Calculated properties

Ca₅Au₄Zn (P4/mmm) by r²SCAN → free-carrier plasma frequency 6.10 eV, Fermi velocity vF (rms) 6.93 ×10⁵ m/s, product of resistivity and mean free path 10.3 ×10⁻¹⁶ Ω m², minimum plasma frequency 5.98 eV, maximum Drude plasma frequency 6.16 eV, ρ0λ along the best axis 9.93 ×10⁻¹⁶ Ω m²
Sr₂ZnAl₄Si₃ (P4̄m2) by r²SCAN → free-carrier plasma frequency 5.13 eV, Fermi velocity vF (rms) 9.65 ×10⁵ m/s, product of resistivity and mean free path 19.1 ×10⁻¹⁶ Ω m², minimum plasma frequency 1.62 eV, maximum Drude plasma frequency 6.17 eV, ρ0λ along the best axis 13.5 ×10⁻¹⁶ Ω m²
Ni₃Fe₂Sb(PO₄)₆ (R3) by r2SCAN+U → free-carrier plasma frequency 0.47 eV, Fermi velocity vF (rms) 0.73 ×10⁵ m/s, product of resistivity and mean free path 174 ×10⁻¹⁶ Ω m², minimum plasma frequency 0.32 eV, maximum Drude plasma frequency 0.53 eV, ρ0λ along the best axis 143 ×10⁻¹⁶ Ω m²
YIr₂P (I4₁/amd) by r²SCAN → free-carrier plasma frequency 2.89 eV, Fermi velocity vF (rms) 3.50 ×10⁵ m/s, product of resistivity and mean free path 22.4 ×10⁻¹⁶ Ω m², minimum plasma frequency 1.94 eV, maximum Drude plasma frequency 3.26 eV, ρ0λ along the best axis 17.3 ×10⁻¹⁶ Ω m²
Y₂ZrAl (Imm2) by r²SCAN → free-carrier plasma frequency 3.11 eV, Fermi velocity vF (rms) 3.72 ×10⁵ m/s, product of resistivity and mean free path 19.7 ×10⁻¹⁶ Ω m², minimum plasma frequency 2.49 eV, maximum Drude plasma frequency 3.49 eV, ρ0λ along the best axis 16.3 ×10⁻¹⁶ Ω m²
WRh₄Pt₇ (P1̄) by r²SCAN → free-carrier plasma frequency 4.46 eV, Fermi velocity vF (rms) 3.07 ×10⁵ m/s, product of resistivity and mean free path 8.36 ×10⁻¹⁶ Ω m², minimum plasma frequency 3.90 eV, maximum Drude plasma frequency 5.25 eV, ρ0λ along the best axis 6.46 ×10⁻¹⁶ Ω m²
La₆Rh₃Au (P2₁/m) by r²SCAN → free-carrier plasma frequency 1.61 eV, Fermi velocity vF (rms) 2.39 ×10⁵ m/s, product of resistivity and mean free path 50.2 ×10⁻¹⁶ Ω m², minimum plasma frequency 1.49 eV, maximum Drude plasma frequency 1.79 eV, ρ0λ along the best axis 44.4 ×10⁻¹⁶ Ω m²
NbNiPd₂ (Pmmn) by r²SCAN → free-carrier plasma frequency 3.70 eV, Fermi velocity vF (rms) 3.68 ×10⁵ m/s, product of resistivity and mean free path 14.8 ×10⁻¹⁶ Ω m², minimum plasma frequency 3.12 eV, maximum Drude plasma frequency 3.99 eV, ρ0λ along the best axis 11.7 ×10⁻¹⁶ Ω m²
Sc3RuZn8 (P3m1) by r²SCAN → free-carrier plasma frequency 2.25 eV, Fermi velocity vF (rms) 2.27 ×10⁵ m/s, product of resistivity and mean free path 24.2 ×10⁻¹⁶ Ω m², minimum plasma frequency 1.90 eV, maximum Drude plasma frequency 2.40 eV, ρ0λ along the best axis 21.6 ×10⁻¹⁶ Ω m²
La₃Pt₂Zn₂Si₄ (Immm) by r²SCAN → free-carrier plasma frequency 2.91 eV, Fermi velocity vF (rms) 4.10 ×10⁵ m/s, product of resistivity and mean free path 26.2 ×10⁻¹⁶ Ω m², minimum plasma frequency 2.10 eV, maximum Drude plasma frequency 3.29 eV, ρ0λ along the best axis 17.9 ×10⁻¹⁶ Ω m²
MgAgAl₃ (P2₁/m) by r²SCAN → free-carrier plasma frequency 5.77 eV, Fermi velocity vF (rms) 8.98 ×10⁵ m/s, product of resistivity and mean free path 14.5 ×10⁻¹⁶ Ω m², minimum plasma frequency 5.48 eV, maximum Drude plasma frequency 6.03 eV, ρ0λ along the best axis 14.0 ×10⁻¹⁶ Ω m²
LaMg2Ni2 (C2/m) by r²SCAN → free-carrier plasma frequency 3.92 eV, Fermi velocity vF (rms) 4.49 ×10⁵ m/s, product of resistivity and mean free path 15.2 ×10⁻¹⁶ Ω m², minimum plasma frequency 3.37 eV, maximum Drude plasma frequency 4.31 eV, ρ0λ along the best axis 13.2 ×10⁻¹⁶ Ω m²
TiNb3Fe8 (R3m) by r²SCAN → free-carrier plasma frequency 3.14 eV, Fermi velocity vF (rms) 2.40 ×10⁵ m/s, product of resistivity and mean free path 14.0 ×10⁻¹⁶ Ω m², minimum plasma frequency 2.87 eV, maximum Drude plasma frequency 3.27 eV, ρ0λ along the best axis 12.9 ×10⁻¹⁶ Ω m²
Ca₂Rh₅SnSi₂ (P4/mbm) by r²SCAN → free-carrier plasma frequency 2.94 eV, Fermi velocity vF (rms) 5.00 ×10⁵ m/s, product of resistivity and mean free path 30.0 ×10⁻¹⁶ Ω m², minimum plasma frequency 1.93 eV, maximum Drude plasma frequency 4.30 eV, ρ0λ along the best axis 14.8 ×10⁻¹⁶ Ω m²
Gd5Ru2 (C2/c) by r²SCAN → free-carrier plasma frequency 1.95 eV, Fermi velocity vF (rms) 2.26 ×10⁵ m/s, product of resistivity and mean free path 31.8 ×10⁻¹⁶ Ω m², minimum plasma frequency 1.68 eV, maximum Drude plasma frequency 2.07 eV, ρ0λ along the best axis 28.7 ×10⁻¹⁶ Ω m²
La₃Cu₄Ga₄ (Immm) by r²SCAN → free-carrier plasma frequency 3.70 eV, Fermi velocity vF (rms) 3.74 ×10⁵ m/s, product of resistivity and mean free path 14.4 ×10⁻¹⁶ Ω m², minimum plasma frequency 2.77 eV, maximum Drude plasma frequency 4.25 eV, ρ0λ along the best axis 10.3 ×10⁻¹⁶ Ω m²
MgIn₂Ga₆ (P6/mmm) by r²SCAN → free-carrier plasma frequency 8.34 eV, Fermi velocity vF (rms) 11.0 ×10⁵ m/s, product of resistivity and mean free path 8.42 ×10⁻¹⁶ Ω m², minimum plasma frequency 8.13 eV, maximum Drude plasma frequency 8.74 eV, ρ0λ along the best axis 7.77 ×10⁻¹⁶ Ω m²
HfTiMoPt (F4̄3m) by r²SCAN → free-carrier plasma frequency 3.01 eV, Fermi velocity vF (rms) 3.93 ×10⁵ m/s, product of resistivity and mean free path 23.0 ×10⁻¹⁶ Ω m²
Co4NiIr4 (I4/mmm) by r²SCAN → free-carrier plasma frequency 2.68 eV, Fermi velocity vF (rms) 1.88 ×10⁵ m/s, product of resistivity and mean free path 14.2 ×10⁻¹⁶ Ω m², minimum plasma frequency 2.63 eV, maximum Drude plasma frequency 2.78 eV, ρ0λ along the best axis 12.7 ×10⁻¹⁶ Ω m²
Ca4PdAg (P4/mcc) by r²SCAN → free-carrier plasma frequency 3.78 eV, Fermi velocity vF (rms) 4.99 ×10⁵ m/s, product of resistivity and mean free path 18.8 ×10⁻¹⁶ Ω m², minimum plasma frequency 3.44 eV, maximum Drude plasma frequency 4.38 eV, ρ0λ along the best axis 14.7 ×10⁻¹⁶ Ω m²
UMn2 (Fd-3m) by r²SCAN → free-carrier plasma frequency 2.88 eV, Fermi velocity vF (rms) 2.24 ×10⁵ m/s, product of resistivity and mean free path 14.9 ×10⁻¹⁶ Ω m², current spin polarization -7 %
Zr₂PS (R3m) by r²SCAN → free-carrier plasma frequency 4.23 eV, Fermi velocity vF (rms) 4.29 ×10⁵ m/s, product of resistivity and mean free path 12.4 ×10⁻¹⁶ Ω m², minimum plasma frequency 4.02 eV, maximum Drude plasma frequency 4.64 eV, ρ0λ along the best axis 9.91 ×10⁻¹⁶ Ω m²
La3ScGe2 (Immm) by r²SCAN → free-carrier plasma frequency 2.23 eV, Fermi velocity vF (rms) 2.67 ×10⁵ m/s, product of resistivity and mean free path 29.2 ×10⁻¹⁶ Ω m², minimum plasma frequency 1.71 eV, maximum Drude plasma frequency 2.76 eV, ρ0λ along the best axis 21.0 ×10⁻¹⁶ Ω m²
LuPdSn (P-62m) by r²SCAN → free-carrier plasma frequency 3.53 eV, Fermi velocity vF (rms) 5.03 ×10⁵ m/s, product of resistivity and mean free path 20.8 ×10⁻¹⁶ Ω m², minimum plasma frequency 2.66 eV, maximum Drude plasma frequency 4.83 eV, ρ0λ along the best axis 11.1 ×10⁻¹⁶ Ω m²